Simulation summary

crystal, case, method, remark, thermochemical threshold energy at 0 K [eV]
gas-phase dissociative ionization e⁻ + GaMe2(NCO) → GaMe2 + NCO⁺ + 2 e⁻, -, r2SCAN-D4//ωB97X-D3(BJ), not checked against measurements, 16.28
gas-phase dissociative ionization e⁻ + AuMe(CNMe) → Au(CNMe)⁺ + CH3 + 2 e⁻, CNMe: methyl isocyanide, ωB97M-V//ωB97X-D3(BJ), not checked against measurements, 9.66
gas-phase dissociative electron attachment e⁻ + SiHMeCl → SiMeCl + H⁻, -, r2SCAN-D4//ωB97X-D3(BJ), not checked against measurements, 1.98
gas-phase dissociative electron attachment e⁻ + ZnH(NEtMe) → Zn(NEtMe)⁻ + H, -, ωB97M-V//ωB97X-D3(BJ), not checked against measurements, 2.15
gas-phase dissociative ionization e⁻ + TiCl3(NMe2) → TiCl2(NMe2) + Cl⁺ + 2 e⁻, -, PBE0-D3(BJ)//ωB97X-D3(BJ), not checked against measurements, 17.04
the gas-phase ion-pair formation e⁻ + IrCl(CO)3 → IrCl(CO)2⁻ + CO⁺ + e⁻, -, CCSD(T)//ωB97X-D3(BJ), not checked against measurements, 13.33
the gas-phase dissociative electron attachment e⁻ + IrO → Ir⁻ + O, -, ωB97M-V//ωB97X-D3(BJ), not checked against measurements; a ground state's spin is unsure, 3.15
gas-phase ion-pair formation e⁻ + ReO2(OMe) → ReO(OMe)⁺ + O⁻ + e⁻, -, PBE0-D3(BJ)//ωB97X-D3(BJ), not checked against measurements, 13.39
reaction WCl₂(OH)(g) + e⁻ → WCl(OH)⁺(g) + Cl⁻(g) + e⁻, -, r2SCAN-D4//ωB97X-D3(BJ), not checked against measurements, 8.24
gas-phase dissociative ionization e⁻ + AlCpCl → AlCp + Cl⁺ + 2 e⁻, -, B2GP-PLYP-D3(BJ)//ωB97X-D3(BJ), not checked against measurements, 15.62
gas-phase dissociative ionization e⁻ + Ti(C5Me5) → Ti⁺ + C5Me5 + 2 e⁻, -, B2GP-PLYP-D3(BJ)//ωB97X-D3(BJ), not checked against measurements; a ground state's spin is unsure, 10.13
the gas-phase ion-pair formation e⁻ + FeBr(CO) → FeBr⁻ + CO⁺ + e⁻, -, ωB97M-V//ωB97X-D3(BJ), not checked against measurements, 13.99
gas-phase dissociative ionization e⁻ + AlH(nPr) → AlH + nPr⁺ (rearranged) + 2 e⁻, -, CCSD(T)//ωB97X-D3(BJ), not checked against measurements, 9.00
the gas-phase dissociative electron attachment e⁻ + Nb(NH2)4 → Nb(NH2)3 + NH2⁻, -, ωB97M-V//ωB97X-D3(BJ), not checked against measurements, 3.30
gas-phase ion-pair formation e⁻ + WCp(CO)(NO) → WCp(NO)⁻ + CO⁺ + e⁻, -, r2SCAN-D4//ωB97X-D3(BJ), not checked against measurements; a ground state's spin is unsure, 15.20
the gas-phase dissociative electron attachment e⁻ + ZrCl3(NSi2H6) → ZrCl2(NSi2H6)⁻ (rearranged) + Cl, -, r2SCAN-D4//ωB97X-D3(BJ), not checked against measurements, 3.81
gas-phase dissociative electron attachment e⁻ + RuCp2 → RuCp⁻ + Cp, -, r2SCAN-D4//ωB97X-D3(BJ), not checked against measurements; a ground state's spin is unsure, 5.16
the gas-phase ion-pair formation e⁻ + CBr2I2 → CBr2I⁺ + I⁻ + e⁻, -, ωB97M-V//ωB97X-D3(BJ), not checked against measurements, 6.34
ZrBr + Cl⁺ + 2e⁻ channel in the electron ionization of gas-phase ZrClBr, -, ωB97M-V//ωB97X-D3(BJ), not checked against measurements; a ground state's spin is unsure, 18.34
BaF(g) + e⁻ → Ba(g) + F⁻(g), -, B2GP-PLYP-D3(BJ)//ωB97X-D3(BJ), not checked against measurements, 2.54
gas-phase dissociative electron attachment e⁻ + GeH3(SiMe3) → GeH2(SiMe3)⁻ + H, -, ωB97M-V//ωB97X-D3(BJ), not checked against measurements, 1.71
the gas-phase dissociative ionization e⁻ + MoF2Cl → MoF2 + Cl⁺ + 2 e⁻, -, CCSD(T)//ωB97X-D3(BJ), not checked against measurements, 17.02
gas-phase dissociative electron attachment e⁻ + IrCp(CO)(py) → Ir(CO)(py)⁻ + Cp, py: pyridine, PBE0-D3(BJ)//ωB97X-D3(BJ), not checked against measurements; a ground state's spin is unsure, 2.18
electron ionization of gaseous Fe(CO)₃(NH₃) with neutral loss of Fe(CO)₂(NH₃) to leave CO⁺ and 2 free electrons, -, B2GP-PLYP-D3(BJ)//ωB97X-D3(BJ), not checked against measurements; spin-contaminated, 16.00